At the ωB97M-V//ωB97X-D3(BJ) level, the gas-phase dissociation InO2⁺ → InO⁺ (as loosely held pieces) + O (remark: not checked against measurements; a ground state's spin is unsure; spin-contaminated) shows a dissociation energy (T = 0 K) of 1.70 eV.
At the LDA + Kubo-Greenwood on PBEsol geometries level, anti-site disordering in Pt<sub>2</sub>Al<sub>3</sub> (P-3m1, No. 164) (long-range order parameter S = 0.75, with 1 fully ordered and 0 fully disordered, static lattice, directionally averaged) (remark: not checked against measurements; spin-orbit coupling, which is left out, would probably raise it) shows a residual resistivity ρ<sub>0</sub> of 110 μΩ-cm.
At the ωB97M-V//r2SCAN+rVV10 level, SiH<sub>2</sub> adsorbed on the amorphous HfO<sub>2</sub> surface carrying 6.7 OH per square nanometre (intact molecule, surface coverage 0.84 nm^-2) (remark: not checked against measurements; one small patch, and a learned potential made the glass; at best metastable, as a reacted form is lower in r2SCAN+rVV10; a bond of the surface opens) shows a binding energy to the surface (negative if bound) of -0.57 eV.
According to LAK + Landauer transport, the Σ3 (112)[1-10] symmetric tilt grain boundary in rock-salt ZrN (remark: the same calculation in r2SCAN missed its lab check on pure metals' clean boundaries) has a specific resistance (resistance × area) of 1.55 fΩ m², an average electron reflection coefficient of 63.8 % and a specific Landauer conductance (per unit area) of 0.4119 ×10¹⁵ S/m².
At the HSE06 on r2SCAN geometries level, an O atom (bonded to 2 In, 1 Ga and 1 Zn; 3.26 Å from the defect) at an O vacancy holding one H (charge +1; as H on metal; the missing O was bonded to 3 In and 1 Ga; nearest metals Ga at 2.1 Å, In at 2.2 Å, In at 2.3 Å, In at 2.6 Å and Zn at 3.6 Å) in amorphous 3:2:1 indium-gallium-zinc oxide (remark: such values missed their lab check; a learned potential made the glass) shows a ¹⁷O quadrupole coupling C_Q (eQV_zz/h) of -3.92 MHz.
According to HISS, V_O near the a-HfO<sub>2</sub>/a-In<sub>3</sub>GaZn<sub>2</sub>O<sub>8</sub> interface (z = 1.7 Å into a-In<sub>3</sub>GaZn<sub>2</sub>O<sub>8</sub> (z = 0 at interface 1), bonding neighbors: 1 Ga, 2 In, 1 Zn) (remark: one site in one model; a metastable level in HSE06; the same calculation in HSE06 missed its lab check) has an E(+1/0) − E<sub>V</sub>, with E<sub>V</sub> of amorphous In<sub>3</sub>GaZn<sub>2</sub>O<sub>8</sub> of 1.97 eV.
According to RPBE, bcc Mo Σ3 (111)[1-10] symmetric tilt grain boundary containing S solute (solute coverage of one atom per 0.69 nm²) (remark: only its sign in r2SCAN was checked against measurements) has a Rice-Wang ΔW<sub>sep</sub> per solute, most favorable free-surface site on either side of the fracture (< 0 embrittling) of -2.03 eV.
At the transition-state theory on r2SCAN+rVV10 level, a single Cu adatom on Ir(100) (remark: this method missed its lab check on barriers) shows a single-path hopping rate in the most favorable direction at 25 °C of 2.2 s⁻¹, a single-path hopping rate in the most favorable direction at 100 °C of 630 s⁻¹, a single-path hopping rate in the most favorable direction at 250 °C of 390000 s⁻¹ and a single-path hopping rate in the most favorable direction at 400 °C of 1.4e+07 s⁻¹.
At the rev-vdW-DF2//r2SCAN+rVV10 level, the reaction Hf(NMe2)4 → Hf(NMe2)3* + NMe2* (dissociative adsorption) on bare AlN film surface, (10-10) orientation (surface supercell of 0.93 nm²) (remark: not checked against measurements) shows an E(product) − E(separated reactants) of -4.79 eV and an energy change from the separated reactants to the product, at the best site located of -5.12 eV.
According to r2SCAN+rVV10, CH-substituted 1T-SnS<sub>2</sub> single layer, CH on the S sublattice, free-standing (remark: a lower bound, as the guest's own compounds aren't counted; not checked against measurements) has a neutral-defect formation energy (tin-rich, C from graphite, H from gaseous H<sub>2</sub>) of 2.72 eV and a neutral-defect formation energy (sulfur-rich, C from graphite, H from gaseous H<sub>2</sub>) of 3.41 eV.
At the harmonic transition-state theory on RPBE//rev-vdW-DF2 level, the reaction (Cp)* → CHCHCHCHCH* on Si-terminated TaSi2(10-12) shows a log10(k<sub>1</sub>/s⁻¹), forward step, T = 200 °C of 0.7, a log10(k<sub>1</sub>/s⁻¹), forward step, T = 300 °C of 2.8, a log10(k<sub>1</sub>/s⁻¹), forward step, T = 400 °C of 4.2 and a log10 k<sub>r</sub> (s⁻¹) for the reverse reaction at 300 °C of 4.4.
According to r²SCAN, V_O in a-In-Ga-Zn-O (In:Ga:Zn = 2:1:1) (realization no. 6 of the 171-atom cell) (remark: a learned potential made the glass; not checked against measurements; the RPA puts such levels lower in energy) has a thermodynamic (+2/0) level measured downwards from the conduction band minimum, with the site optimized separately for each charge state of -0.51 eV.